Computed values

Calculations on LaSrAsS (R3m) with r2SCAN+rVV10 and r2SCAN yield a single-crystal elastic constant C11 of 110 GPa, a single-crystal elastic constant C12 of 32.2 GPa, a single-crystal elastic constant C13 of 38.9 GPa, a single-crystal elastic constant C33 of 91.3 GPa, a single-crystal elastic constant C44 of 45.2 GPa and a single-crystal elastic constant C14 of 11.4 GPa. Calculations on AlGaZnTe4 (I-4) with r2SCAN+rVV10 and r2SCAN yield a single-crystal elastic constant C11 of 56.9 GPa, a single-crystal elastic constant C12 of 26.7 GPa, a single-crystal elastic constant C13 of 28.4 GPa, a single-crystal elastic constant C33 of 56.8 GPa, a single-crystal elastic constant C44 of 31.3 GPa and a single-crystal elastic constant C66 of 31.1 GPa. With r2SCAN+rVV10 and r2SCAN, we obtain for Cs2Ag2ZrTe4 (C222) a single-crystal elastic constant C44 of 14.0 GPa, a single-crystal elastic constant C55 of 11.3 GPa and a single-crystal elastic constant C66 of 13.9 GPa. Calculations on rhombohedral perovskite AlBiO3 with r2SCAN yield a single-crystal elastic constant C11 of 312 GPa, a single-crystal elastic constant C12 of 111 GPa, a single-crystal elastic constant C13 of 35.7 GPa, a single-crystal elastic constant C33 of 240 GPa, a single-crystal elastic constant C44 of 54.8 GPa and a single-crystal elastic constant C14 of 40.4 GPa.